DFT results

- cubic Y2O3 (Ia-3), Zr on Y's site, charge -1, on the Y site with 6 O at 2.25 to 2.33 Å, atom: Y with 6 O at 2.24 to 2.45 Å, 3.5 Å from the defect: PBEsol ΔSCF on r²SCAN geometries (remark: such values missed their lab check, which had only other elements) core-level Y 3d binding-energy shift (relative to the same site in the perfect crystal) -0.91 eV, core-level Y 3d binding-energy shift (relative to the mean over Y's sites in the perfect crystal) -0.93 eV